Computed values

Si(110) with an overlayer of SiO<sub>2</sub>, Si atom (bonded to 4 Si at 2.34 to 2.35 Å; 2.6 Å from the defect's centre; 6.5 Å into the Si from the interface) at interstitial H (charge -1; 8.2 Å into the Si from the interface) in a stack
functional: PBEsol ΔSCF on HSE06 geometries
remark: atoms' shifts narrowly missed their lab check; one small model of the interface; the frozen core made Si's shifts 12% too large in test molecules
core-level Si 2p binding-energy shift (relative to the same atom without the defect): -0.47 eV
initial-state part of the Si 2p shift (relative to the same atom without the defect): -0.44 eV
final-state (screening) part of the Si 2p shift (relative to the same atom without the defect): -0.03 eV